AgFeO2(0 0 1) in C2/c, no. 15, 7.4 Å thin film; r²SCAN (remark: doubtful); work function 4.2 eV
RhPd4Ni4, (100)-oriented film, ≈8-Å-thick layer, indices in the ordered crystal's lattice basis; HSE06 (remark: doubtful); work function 4.5 eV
ZrMnGe, (001)-oriented film, ≈14-Å-thick layer, indices in the ordered crystal's lattice basis; LDA (remark: doubtful); work function 3.2 eV
RuRh2Pd in R-3m, (11-20) surface, 5.4 Å film; PBEsol; work function 4.8 eV